Calculated properties

We ran DFT-HSE06 on a neutral H interstitial in FeZnSnO4 (Imma) (28-atom cell) and found that its density of electronic states g(E) within roughly 0.4 eV on either side of the Fermi level is 0.047 states/eV per atom, its near-EF spin polarization is -6.15 %, its net spin magnetic moment per cell is 16.05 μB and its largest on-site spin moment is 3.627 μB.

We ran DFT-HSE06 on Pb3Zr5O (P63/mcm, #193) and found that its density of electronic states g(E) within roughly 0.4 eV on either side of the Fermi level is 0.426 states/eV per atom.

We ran DFT-HSE06 on Ga5AgCa2 (Cmcm, #63) and found that its density of electronic states g(E) within roughly 0.4 eV on either side of the Fermi level is 0.257 states/eV per atom.

When a neutral missing Cr atom (Va(Cr)) (site 2 of 3) in AlCr7VTa3 (P3m1, #156) (cell size N_atoms = 36) is calculated with DFT (LDA), the density of electronic states g(E) within roughly 0.4 eV on either side of the Fermi level is 0.983 states/eV per atom.

We ran DFT-PBEsol on Cu3Ag4Pt (Pmmm, #47) and found that its density of electronic states g(E) within roughly 0.4 eV on either side of the Fermi level is 0.289 states/eV per atom, its Hill shear modulus is 44.30 GPa, its Hill-averaged Young's modulus is 121.0 GPa, its highest phonon frequency at q = 0 for the cell used in the calculation is 209.3 cm⁻¹, its Voigt-Reuss-Hill Poisson ratio ν_VRH is 0.365 and its aggregate compressional wave velocity VP is 4.228 km s⁻¹.

We ran v2-sregTM on MoNbS2Se2 (Pm, #6) and found that its density of electronic states g(E) within roughly 0.4 eV on either side of the Fermi level is 0.368 states/eV per atom.

We ran DFT-HSE06 on a neutral interstitial H atom (H(i)) in ZnIr4La2Ge3 (P-4m2, #115) (cell size N_atoms = 30) and found that its density of electronic states g(E) within roughly 0.4 eV on either side of the Fermi level is 0.416 states/eV per atom.

When BaCuAlSi2 (I-4m2) is calculated with DFT-HSE06, the density of electronic states g(E) within roughly 0.4 eV on either side of the Fermi level is 0.174 states/eV per atom.

When a neutral V vacancy in VCu5Al2 (Pmmm) (32-atom cell) is calculated with DFT-PBEsol (remark: doubtful), the density of electronic states g(E) within roughly 0.4 eV on either side of the Fermi level is 0.438 states/eV per atom, the near-EF spin polarization is -5.40 %, the net spin magnetic moment per cell is 0.789 μB and the largest on-site spin moment is 1.510 μB.

When Pt3IrCa2Si4 (C222, #21) is calculated with DFT-r2SCAN, the density of electronic states g(E) within roughly 0.4 eV on either side of the Fermi level is 0.330 states/eV per atom.

We ran DFT-HSE06 on Au substituting for Ti in anti-CdI2-type Ti2O (P-3m1) (25% Au) and found that its density of electronic states g(E) within roughly 0.4 eV on either side of the Fermi level is 0.421 states/eV per atom.

We ran optPBE-vdW on F replacing S (F(S)) in 1T-VS2 (x_F = 12.5%) and found that its density of electronic states g(E) within roughly 0.4 eV on either side of the Fermi level is 0.579 states/eV per atom, its near-EF spin polarization is -0.50 %, its net spin magnetic moment per cell is 3.262 μB and its largest on-site spin moment is 1.057 μB.

We ran DFT-HSE06 on Co6Zr2B (Fm-3m, #225) and found that its density of electronic states g(E) within roughly 0.4 eV on either side of the Fermi level is 0.366 states/eV per atom, its near-EF spin polarization is -55.83 % and its largest on-site spin moment is 1.483 μB.

When a neutral missing Ta atom (VTa) (next to 3 S and 3 Se) in MoTaSSe3 (P3m1, #156) (cell size N_atoms = 48) is calculated with rVV10, the density of electronic states g(E) within roughly 0.4 eV on either side of the Fermi level is 0.320 states/eV per atom.

When Pt13Fe3 (Amm2, #38) is calculated with DFT-PBEsol, the density of electronic states g(E) within roughly 0.4 eV on either side of the Fermi level is 1.075 states/eV per atom, the near-EF spin polarization is -14.76 % and the largest on-site spin moment is 3.203 μB.

We ran HISS on Rh replacing Nb (RhNb) in L12 Ru3Nb (1 in every 8 substituted) and found that its density of electronic states g(E) within roughly 0.4 eV on either side of the Fermi level is 0.780 states/eV per atom.

When Nb replacing Ti (NbTi) in Cr2Ti (Fd-3m, #227) (1 in every 8 substituted) is calculated with r²SCAN+SOC, the density of electronic states g(E) within roughly 0.4 eV on either side of the Fermi level is 0.577 states/eV per atom.

We ran DFT (LDA) on Ni3Si (I4/mmm, #139) and found that its density of electronic states g(E) within roughly 0.4 eV on either side of the Fermi level is 0.933 states/eV per atom.

When a neutral Mn-on-Ni antisite (site 1 of 5) in VMnNi14 (P4/mmm) (32-atom cell) is calculated with DFT-r2SCAN (remark: doubtful), the density of electronic states g(E) within roughly 0.4 eV on either side of the Fermi level is 0.926 states/eV per atom, the near-EF spin polarization is -50.17 %, the net spin magnetic moment per cell is 22.83 μB and the largest on-site spin moment is 3.587 μB.

When a neutral native C interstitial (C(i)) in MoHf4C5 (R-3m, #166) (cell size N_atoms = 30) is calculated with r²SCAN+SOC, the density of electronic states g(E) within roughly 0.4 eV on either side of the Fermi level is 0.204 states/eV per atom.

We ran DFT-r2SCAN on a neutral La-on-Ga antisite (LaGa) (12-fold site) in Ga5AuLa (P4/mmm, #123) (cell size N_atoms = 28) and found that its density of electronic states g(E) within roughly 0.4 eV on either side of the Fermi level is 0.372 states/eV per atom.

When C replacing N (CN) (next to 5 Sc and 1 Ti) in TiSc3N4 (Cmmm, #65) (1 in every 16 substituted) is calculated with DFT-HSE06, the density of electronic states g(E) within roughly 0.4 eV on either side of the Fermi level is 0.131 states/eV per atom.

When AlCoTa (P-62m, #189) is calculated with DFT (LDA), the density of electronic states g(E) within roughly 0.4 eV on either side of the Fermi level is 0.646 states/eV per atom.

When Ge replacing Al (GeAl) in AlCu2Ni (I4/mmm, #139) (x_Ge = 11.1%) is calculated with DFT-HSE06, the density of electronic states g(E) within roughly 0.4 eV on either side of the Fermi level is 0.302 states/eV per atom.